Calculated properties

Within r2SCAN on HSE06 geometries, a Ga-on-P antisite in 3C-gallium phosphide (charge -1, spin 1/2, about Cs symmetry, nucleus: P with 4 Ga at 2.35 to 2.37 Å, 3.97 Å from the atom with the most spin) (remark: the isotropic part lacks core polarization) is found to have an isotropic component of the phosphorus-31 hyperfine tensor of 44.2 MHz and a ³¹P anisotropic hyperfine coupling constant b (A∥ = a + 2b) of 11.8 MHz.